DFT results

MnCoCdSi in P4mm, (110) surface, 3.9 Å film
functional: LDA
density of electronic states g(E) within roughly 0.2 eV on either side of the Fermi level: 1.206 states/eV per atom
electron spin polarization in an energy window around EF: -41.71 %
largest local magnetic moment (spin contribution): 2.993 μ_B

GeOSc, (100) slab, film thickness ~7 Å, plane indexed on the ordered lattice, La replacing the outermost Sc atoms
functional: HISS
remark: doubtful
density of electronic states g(E) within roughly 0.2 eV on either side of the Fermi level: 0.233 states/eV per atom

HfPt2, (101) film, about 13 Å thick ({301} on the underlying tetragonal axes)
functional: HISS+SOC
density of electronic states g(E) within roughly 0.2 eV on either side of the Fermi level: 0.319 states/eV per atom

molybdenum sesquioxide, (10-11) slab, approximately 10 Å thick
functional: HSE06
density of electronic states g(E) within roughly 0.2 eV on either side of the Fermi level: 0.232 states/eV per atom